[rev-vdW-DF2] bilayer of α-In2Se3-type Ga2S3 (fourfold side down) in AbBcA BcCaB stacking, stacking notation starts at the bottom, capitals mark anions (remark: not checked against measurements): energy of the valence band top measured from the vacuum level above = -6.959 eV, EC − E_vac,top = -6.614 eV
[DD-PBE0 + transition-state theory with r²SCAN prefactors] missing oxygen atom in amorphous Ga-Zn oxide with an Ga-to-Zn atomic ratio of 1:2, 156-atom cell, configuration 6 (remark: a learned potential made the glass; not checked against measurements): log10 defect diffusivity (cm²/s), 100 °C, EF at conduction band minimum, trapping at q = 0 = -40.8, log10 defect diffusivity (cm²/s), 200 °C, EF at conduction band minimum, trapping at q = 0 = -32.3, log10 defect diffusivity (cm²/s), 300 °C, EF at conduction band minimum, trapping at q = 0 = -26.9, log10 defect diffusivity (cm²/s), 400 °C, EF at conduction band minimum, trapping at q = 0 = -23.1
[DFT-r2SCAN] a-In-Ga-O (cation ratio In:Ga = 1:2), O atom (bonded to 2 In and 2 Ga; 2.91 Å from the defect) at an O vacancy holding one H (charge +1; as H on metal; the missing O was bonded to 2 In and 2 Ga; nearest metals Ga at 1.8 Å, Ga at 2.2 Å, In at 2.3 Å, In at 2.7 Å and Ga at 3.5 Å) (remark: such values missed their lab check; a learned potential made the glass; includes a lasting rearrangement of the glass): C_Q (e²qQ/h) of ¹⁷O = -2.97 MHz, asymmetry parameter of the nuclear quadrupole interaction = 0.32
[ωB97M-V//ωB97X-D3(BJ)] gas-phase dissociation AlCl3(NMe3)⁺ (in loosely held pieces) → AlCl3⁺ + NMe3 (remark: not checked against measurements): ΔE of dissociation at 0 K = 3.96 eV